When Ba5Sr4Mg in P4/mmm, #123 is calculated with PET-OMat-S (machine-learned potential), the energy of formation is 0.0 eV/atom.
We ran GGA-PBEsol on In(Ag) in BaLa3Ag4 in P4/mmm, #123 (1 in 16) and found that its density of states within about 0.4 eV of the Fermi level is 0.972 states/eV per atom.
When the BaTlSb(11-20) surface in P6_3mc, #186 (9.7 Å film) is calculated with r²SCAN+SOC, the electron affinity is 2.6 eV.
When Ca4Sb2S in I-42d, #122 is calculated with vdW-DF, the calculated widest gap near the Fermi level is 1.266 eV and the calculated gap between filled and empty levels is 1.266 eV.
We ran AM05 on Li3Ag2Cu in Amm2, #38 (remark: doubtful: it includes the strain energy of another functional's geometry) and found that its energy of formation is -0.1 eV/atom.
When Lu(Pd) (site 1 of 2) in D022 TaPd3 in I4/mmm, #139 (1 in 27) is calculated with GGA-PBEsol, the density of states within about 0.4 eV of the Fermi level is 0.456 states/eV per atom.
We ran SevenNet-l3i5 (machine-learned potential) on Ni substituting for Ir in B2 IrAl in Pm-3m (1 in 16) and found that its substitution energy is 0.5 eV.
We ran r²SCAN on the Ca4Sn2N(001) surface in I4_1/amd, #141 (21.5 Å film) and found that its work function is 3.7 eV.
When Mo8C3P in P422 is calculated with GGA-PBEsol, the volume is 12 Å³/atom.
We ran HSE on Al substituting for Pt in PtIn2 in Fm-3m (1 in 8) (remark: doubtful) and found that its substitution energy is 2.1 eV.
We ran PET-OMat-S (machine-learned potential) on the Pd2AgGa(110) surface in P4/mmm, #123 (8.2 Å film) and found that its surface energy is 1.0 J/m2.
When WPd3Cu2 in P4/mmm, #123 is calculated with MACE-MPA-0 (machine-learned potential), the volume is 14 Å³/atom.
When Mn5BeTe6 in Cm, #8 is calculated with r²SCAN (remark: not the ground state; doubtful), the mean electron mass is 2.14 m_e.
We ran r²SCAN+SOC on the YbZnSn(10-10) surface in P6_3mc, #186 (15.9 Å film) (remark: doubtful) and found that its work function is 4.6 eV.
When N(O) (next to 1 Sn) in CaSnO3 in P2_1/c, #14 (1 in 24) is calculated with GGA-PBEsol, the net spin moment of the cell is 1 μB and the largest spin moment on one atom is 0.667 μB.
When Lu3Al5O12 in Ia-3d is calculated with MS2 (remark: doubtful: it includes the strain energy of another functional's geometry), the energy of formation is -3.5 eV/atom.